We ran MACE-MPA-0 (machine-learned potential) on MnPtNi6 (space group P4/mmm) (at 5 GPa) and found that its V/N is 12 A^3/atom.

When cubic HfO2 (space group Fm-3m) is calculated with LDA, the B0 is 289 GPa. When HfO2 (PbCl2 type, Pnma) is measured, the bulk modulus is 340 GPa.